Computed values

gas-phase dissociation ZnMe(CF3)⁻ → Zn(CF3)⁻ + CH3 by ωB97M-V//ωB97X-D3(BJ) (remark: not checked against measurements) -> energy of dissociation at 0 K 1.56 eV
the gas-phase dissociation (SiMeCl2)2⁺ → SiMeCl2⁺ + SiMeCl2, parent molecule: 1,1,2,2-tetrachloro-1,2-dimethyldisilane by ωB97M-V//ωB97X-D3(BJ) (remark: not checked against measurements) -> energy of dissociation at 0 K 1.50 eV